Computed values

Calculations on Tl8Cd3Zn9Te16 [P2] with DFT (r2SCAN) yield a compression modulus of 24 GPa. Calculations on TiBeSi [P-6m2, hexagonal] with DFT (r2SCAN) yield a compression modulus of 141 GPa. With r²SCAN+rVV10, we obtain for Re2AgB3 [P-3m1] a compression modulus of 246 GPa. Calculations on Mg3TeO6 (magnesium orthotellurate) [R-3, rhombohedral] with DFT (r2SCAN) yield a compression modulus of 137 GPa.